Calculated properties

Task: estimate the DFT-r2SCAN result for Mn$_{6}$FeSnN$_{2}$ (P4/mmm).
Answer: electrons per atom (filled shells, Mn 3d) 5.6, band centre from the Fermi level (filled shells, Mn 3d) -2.86 eV, electrons per atom (filled shells, Fe 3d) 6.7, band centre from the Fermi level (filled shells, Fe 3d) -2.41 eV, electrons per atom (filled shells, Sn 5s) 1.6 and band centre from the Fermi level (filled shells, Sn 5s) -8.51 eV

Task: estimate the DFT-r2SCAN result for La$_{4}$Au$_{9}$Al$_{13}$ (P$\bar{6}$m2).
Answer: electrons per atom (filled shells, Al 3p) 2.3 and band centre from the Fermi level (filled shells, Al 3p) -3.61 eV

Q: What does r²SCAN+rVV10 give for Ba$_{2}$PAt (R$\bar{3}$m)?
A: The electron density of states mass is 1.1 m_e, the effective density of conduction states at 300 K is 3.1e+19 per cm³, the distance to the next conduction band is 1.60 eV, the hole mass is 7.1 m_e, the hole density of states mass is 12 m_e and the effective density of valence states at 300 K is 1.1e+21 per cm³.

Q: What does r²SCAN+rVV10 give for C$_{14}$H$_{14}$Zr (Cc)?
A: The electron mass (at 9° from [101]) is 1.8 m_e, the electron mass (at 3° from [10−1]) is 3.7 m_e and the electron mass (along b) is 4.4 m_e.

Q: What does DFT-r2SCAN give for Sc$_{3}$Al$_{3}$C (Fd$\bar{3}$m)?
A: The mean Bader basin volume (Sc) is 11.7 Å³, the mean Bader basin volume (Al) is 21.0 Å³ and the mean Bader basin volume (C) is 20.0 Å³.

Q: What does DFT-r2SCAN give for Y$_{6}$Mg$_{5}$In (Cmmm) (remark: metallic, and in good metals electrons carry most of the heat)?
A: The electronic thermal conductivity by Wiedemann Franz at 300 K is 15 W/(m K), the bulk over shear modulus is 1.60, the longitudinal sound speed is 4.72 km/s, the transverse sound speed is 2.75 km/s, the mean sound speed is 3.05 km/s, the Debye temperature is 302 K and the minimum lattice thermal conductivity is 0.63 W/(m K).

Q: What does DFT-HSE06 give for Na$_{2}$Pb$_{3}$PaSe$_{6}$ (C2/m)?
A: The calculated least direct gap is 2.24 eV.

Q: What does DFT-r2SCAN give for Nb5Cu4Ge4 (I4/m)?
A: The interband ε2 (3 eV) is 17 and the interband ε2 (5 eV) is 11.

Task: estimate the r²SCAN+rVV10 result for C$_{15}$H$_{13}$FN$_{2}$O (C2).
Answer: electron mass (along b) 1.7 m_e, electron mass (at 24° from the normal to the ab plane) 3.1 m_e and electron mass (along [10−1]) 20 m_e

Task: estimate the DFT-r2SCAN result for YB$_{12}$H$_{12}$ (C2/c).
Answer: hole density of states mass 9.0 m_e and effective density of valence states at 300 K 6.8e+20 per cm³

Task: estimate the DFT-r2SCAN result for ErPtGe$_{2}$ (Immm).
Answer: mean Bader charge (Er) 1.68 e, mean Bader charge (Pt) -1.39 e and mean Bader charge (Ge) -0.15 e

Task: estimate the DFT-r2SCAN result for YCu$_{2}$In (Pmma).
Answer: states at the Fermi level 0.56 per eV per atom